HSE06@PBE gives ilmenite-type LiTaO$_{3}$ in R-3 a calculated electronic band gap of 6.22 eV. When LiTaO3 (R3c) is measured, the band gap is 4.7 eV.
PET-OMat-S (machine-learned potential) predicts that Fe$_{5}$Ni in Cmmm (7.5 GPa) has a V/N of 10.4 Å3/atom.
DFT-PBEsol gives MgZnSSe in P3m1 an elastic constant C$_{33}$ of 103.4 GPa, an elastic constant C$_{44}$ of 18.04 GPa, a Hill-averaged Poisson ratio of 0.339, an isotropic aggregate V$_{P}$ of 4.956 km/s, a polycrystalline shear wave velocity of 2.446 km/s and a θ$_{D}$^el of 289.6 K.
DFT (r2SCAN) predicts that CuNiMnO$_{4}$ in Cmcm has a net magnetic moment μ of 0.57 μB per atom.
AM05 predicts that an ultrathin sheet of WMo$_{2}$Re$_{2}$S$_{10}$ (strained +1.2% along both in-plane axes) has a calculated smallest direct gap of 0.576 eV.
DFT (r2SCAN) gives Hf$_{3}$ZrO$_{8}$ in P1 (+4.5% [010]/[001] shear strain) (remark: doubtful) a reciprocal of the direction-averaged inverse hole effective mass of 2.677 m₀.
DFT-PBEsol gives Hf$_{3}$ScTi$_{4}$Si$_{8}$ in Pm (biaxially strained by +2.4% in the (001) plane, cell otherwise fixed) an average distance from each atom to its closest neighbor of 2.549 Å, a shortest center-to-vertex distance in the Hf coordination polyhedron of 2.681 Å and a distance from hafnium to the furthest atom in its first coordination sphere of 2.906 Å.
SCAN gives AgCo$_{2}$Sn in F-43m a net magnetic moment μ of 0.89 μB per atom.
MACE-MPA-0 (machine-learned potential) gives CsAsO2 in P63/mmc (remark: without LO-TO splitting) a top zone-centre optical mode of 345 1/cm.
DFT (r2SCAN) predicts that AgCu$_{2}$Co in P-6m2 (remark: doubtful: it includes the strain energy of another functional's geometry) has a ΔH$_{f}$ of 0.21 eV/atom.
PW91 gives Ir$_{2}$Ni$_{2}$GeSi$_{3}$ in Pm a V/N of 14.1 Å3/atom.
revPBE predicts that Lu2LaAlO6 in I4/m has an effective mass of electrons of 0.35 m₀.
DFT-PBE predicts that PdNi$_{3}$Ge$_{2}$Si$_{2}$ in Pm (remark: doubtful: it includes the strain energy of another functional's geometry) has a ΔH$_{f}$ of -0.38 eV/atom.
MACE-MPA-0 (machine-learned potential) predicts that H$_{3}$AlSe$_{3}$ in P2$_{1}$2$_{1}$2$_{1}$ has a V/N of 17.4 Å3/atom.
DFT-PBE predicts that K2ClBr in P4/mmm (at 1.5 GPa) has an effective mass of electrons of 0.41 m₀.
EAM (force field) gives W$_{3}$MoFe$_{8}$ in P3m1 a V/N of 12.9 Å3/atom.
MACE-MPA-0 (machine-learned potential) predicts that BaAg$_{5}$ in P6/mmm has a lowest optical phonon frequency at Γ (imaginary shown as negative) of 33.08 1/cm.
PBE+D3(BJ) predicts that In$_{2}$Ga$_{2}$SSe$_{3}$ in R3m (ε$_{biax}$ = +0.8% in the (0001) plane) has an energy relative to the unstrained structure of 0.794 meV/atom and a mean in-plane stress σ$_{∥}$ (positive = tensile) of 0.688 GPa.
r²SCAN+rVV10 gives ZrHf2S4Se2 in P3m1 (-1% biaxial strain in the (0001) plane) an effective mass of electrons of 0.50 m₀.
DFT (r2SCAN) gives ReMoO$_{6}$ in P4/mmm (2.5 GPa) a cell parameter a of 3.764 Å, a c of 7.538 Å, a volumetric mass density of 5.879 g/cm3, an average distance from each atom to its closest neighbor of 1.872 Å and an average Re-site bond length (6 nearest neighbors) of 1.873 Å.
DFT (r2SCAN) gives Li2CdSiS4 in I-4 a modulus of rigidity (Hill average) of 19.08 GPa, a Hill-averaged Young's modulus of 49.94 GPa, an elastic constant C$_{11}$ of 60.91 GPa, an elastic constant C$_{12}$ of 28.99 GPa and an elastic constant C$_{13}$ of 38.16 GPa.
HSE06@PBE predicts that HfZrSe4 in Pc (+2% biaxial strain in the (010) plane) has a calculated smallest direct gap of 1.925 eV.
DFT (r2SCAN) gives TaTi$_{2}$Co$_{6}$ in C222 a V/N of 12.6 Å3/atom.
DFT (r2SCAN) gives Zr$_{5}$C$_{2}$N$_{3}$ in R-3m (biaxially strained by +3% in the (0001) plane, cell otherwise fixed) an average distance from each atom to its closest neighbor of 2.350 Å, a shortest center-to-vertex distance in the C coordination polyhedron of 2.351 Å and a distance from carbon to the furthest atom in its first coordination sphere of 2.359 Å.
DFT-PBE predicts that a sheet of SnSe2 has a lowest optical phonon frequency at Γ (imaginary shown as negative) of 104.5 1/cm.
DFT-PBEsol predicts that ZrGe$_{2}$SiO$_{8}$ in Cmmm has a calculated smallest direct gap of 2.131 eV.
DFT-PBEsol predicts that Mo$_{6}$PtAl in Pm-3 (ε$_{biax}$ = -1.6% in the (110) plane) (remark: doubtful) has an average DOS within approximately ±0.2 eV of the Fermi level of 0.609 states/eV per atom.
PET-OMAD-S (machine-learned potential) gives GaAlO3 in R-3 (+1.2% uniaxial strain along [0001]) a V/N of 9.2 Å3/atom.
DFT-PBE gives Ni3Pt in Pm-3m (on the lattice of Ni3Fe) an average DOS within approximately ±0.2 eV of the Fermi level of 1.547 states/eV per atom, a spin polarization ratio near the Fermi energy of -59.75 %, a modulus of rigidity (Hill average) of 124.7 GPa, a Hill-averaged Young's modulus of 331.1 GPa, an elastic constant C$_{11}$ of 418.3 GPa and an elastic constant C$_{12}$ of 270.8 GPa.
DFT-PBEsol gives 2H-GaAs a modulus of rigidity (Hill average) of 40.99 GPa, a Hill-averaged Young's modulus of 103.1 GPa, an energy relative to zinc blende of 11.62 meV/atom, a Hill-averaged Poisson ratio of 0.257 and an estimated Vickers hardness (empirical correlation) of 6.190 GPa. As measured, GaAs (F-43m) has a shear modulus of 48.7 GPa, a Poisson's ratio of 0.25 and a Knoop hardness of 750 kgf/mm² (300 K). As measured, GaAs (zincblende, F-43m) has a Young's modulus of 120 GPa.
SevenNet-l3i5 (machine-learned potential) predicts that NaEuZn2 in P4/mmm (remark: not the ground state) has a modulus of rigidity (Hill average) of 10.22 GPa, a Hill-averaged Young's modulus of 26.09 GPa, an elastic constant C$_{11}$ of 27.62 GPa, an elastic constant C$_{12}$ of 16.29 GPa, an elastic constant C$_{13}$ of 14.93 GPa and an elastic constant C$_{33}$ of 28.00 GPa.
SevenNet-l3i5 (machine-learned potential) gives Au$_{2}$Cu in P-3m1 (biaxially strained by +1.5% in the (0001) plane, cell otherwise fixed) an energy relative to the unstrained structure of 6.015 meV/atom and a mean in-plane stress σ$_{∥}$ (positive = tensile) of 3.760 GPa.